Simulation summary

compound; system; functional; remark; log10(k_max / s⁻¹) at 300 °C in 100 Pa N2, with k_max an upper bound on the rate constant
gas-phase reaction Mo(N(CH3)2)4 → Mo(N(CH3)2)3(CH3N) + CH3; -; a collision-limit estimate on ωB97M-V//PBE0-D3(BJ) with Lindemann falloff; not checked against measurements; 2.5
gas-phase reaction Ni(acac)2 → Ni(acac) + acac; acac: acetylacetonate; a collision-limit estimate on r2SCAN-D4//PBE0-D3(BJ) with Lindemann falloff; "not checked against measurements; the program warned about an electronic state; a ground state's spin is unsure"; -14.2